Computed values

We ran PBE0 on Cd<sub>2</sub>Hg<sub>2</sub>S<sub>3</sub>Se (P3m1) and found that its computed smallest direct gap is 1.407 eV.
When CsPd<sub>2</sub>F<sub>5</sub> (Imma) (+1.5% biaxial strain in the (001) plane) is calculated with GGA-PBE, the longest distance from Cs to its first shell of neighbours is 3.325 Å and the strain normal to the (001) plane is -1.487 %.
When Si<sub>3</sub>CGe<sub>2</sub> (P3m1) is calculated with DFT-LDA, the lattice constant a is 3.615 Å, the lattice constant c is 9.046 Å, the density is 3.918 g/cm³ and the mean distance to the nearest neighbour is 2.136 Å.
When Hf<sub>4</sub>SSe<sub>6</sub>Te (Pm) (+2.4% biaxial strain in the (001) plane) is calculated with PBE+D3(BJ), the lattice constant a is 6.580 Å, the lattice constant b is 3.804 Å, the lattice constant c is 12.19 Å, the density is 7.335 g/cm³, the mean distance to the nearest neighbour is 2.663 Å and the shortest distance from S to its first shell of neighbours is 2.555 Å.